When lead(IV) oxide (PbO₂) [Pnma] (under uniaxial strain of +3% in the [010] direction) is calculated with r2SCAN meta-GGA, the first-shell Pb bond distance (max.) is 2.358 Å and the average transverse strain is -1.001 %.